First-principles data

Compound	Symmetry	Method	Result
Rb2PtO2	I4/mmm, no. 139	r2SCAN	zz component of the Rb electric-field-gradient tensor in its principal axis system 2.01 ×10²¹ V/m²; ηQ(Rb) 0.01; Rb NQCC (absolute value) 6.49 MHz; highest-frequency Rb NQR line 3.25 MHz; zz component of the O electric-field-gradient tensor in its principal axis system -0.26 ×10²¹ V/m²; ηQ(O) 0.02
Ba2LaInO5	Cmc21, no. 36	r2SCAN	zz component of the La electric-field-gradient tensor in its principal axis system 19.1 ×10²¹ V/m²; ηQ(La) 0.49; La NQCC (absolute value) 94.9 MHz; highest-frequency La NQR line 19.8 MHz; zz component of the In electric-field-gradient tensor in its principal axis system 4.10 ×10²¹ V/m²; ηQ(In) 0.61